Computed values

[vdW-DF2] YLuTa2O8 [P2] (remark: doubtful: it includes the strain energy of another functional's geometry): energy of mixing from YTaO4 and LuTaO4 in the P2/c structure = 3.104 meV/atom